Compound	Case	Functional	Remark	Result
α-phase Ga₂O₃ (space group R-3c) with 6.25% of the Ga atoms replaced by Ta (2.6×10²¹ cm⁻³)	periodically doped with neutral impurities, r2SCAN cell parameters from before doping, excluding SOC	TASK on r2SCAN geometries	the same calculation in HSE06 missed its lab check; dopant states pin the Fermi level, so the carrier count is an estimate	optical effective mass along c (undoped host with as many electrons in rigid bands) 0.349 m_e; optical effective mass perpendicular to c (undoped host with as many electrons in rigid bands) 0.335 m_e
hydroxylated monoclinic ZrO₂(001) slab with 7.5 bridging OH per square nanometre	etch step *Zr + *OH + HCl(g) + H2O(g) → *Zr-Cl + H2O(g) + H2O(g) (HCl turning OH into H2O, with H2O as the proton's relay), 1.07 nm² supercell	r2SCAN+rVV10	not checked against measurements; a better way to the gas may need less	desorption energy of both gaseous products 2.01 eV
fluorinated anatase TiO2(001), with 4.7 terminal F per nm²	recoil ejection of F from the surface, kick along the outward normal to the F atom, which has 1 F-Ti bond to the surface and is outermost, 1.28 nm² cell at 0 K	DFT (r2SCAN)	-	length of its F-Ti bond to the surface (before the kick) 1.76 Å; Bader charge of the kicked F (before the kick) -0.57 e; mean Bader charge of the Ti bonded to it (before the kick) 2.27 e
diffusion of Co along the (112̄3)[11̄00] symmetric tilt GB in hcp Ru	-	DFT (r2SCAN)	this method missed its lab check	activation energy including any defect formation (along [1-100]) 1.68 eV